Simulation summary

Formula; Symmetry; Method; Result
CsPbSiO3F; P-6m2; HSE06; "calculated density 5.029 g/cm^3; mean nearest-neighbour distance 2.024 angstrom; lattice parameter along the a axis 5.832 angstrom; c lattice constant 4.879 angstrom; mean distance d_avg of the 3 nearest atoms from the Si site 1.564 angstrom"
Sc6C2N; C2/m; r²SCAN; "calculated density 3.318 g/cm^3; mean nearest-neighbour distance 2.257 angstrom; lattice parameter along the a axis 14.45 angstrom; unit cell dimension b 3.304 angstrom; c lattice constant 6.648 angstrom; cell angle beta (conventional cell) 103.9 deg"